DFT results

non-crystalline InGaZnO4 formed by cooling at 270 kelvin per picosecond, Zn atom (bonded to 4 O at 1.89 to 2.12 Å), defect-free, quenched sample 1 by r2SCAN with semicore states (remark: such values missed their lab check; a learned potential made the glass) → quadrupole coupling C_Q of ⁶⁷Zn 25.3 MHz